LAK on r2SCAN geometries predicts that an O atom (bonded to 3 Ga; 2.76 Å from the defect) at an O vacancy (charge 0; the missing O was bonded to 1 In and 2 Ga; nearest metals Ga at 1.6 Å, In at 1.7 Å, Ga at 2.5 Å, Zn at 3.0 Å and Ga at 3.5 Å) in a-InGaZnO4 (low density, 5.53 g/cc) (remark: such values missed their lab check; a learned potential made the glass) has a quadrupole coupling C_Q of ¹⁷O of 4.64 MHz.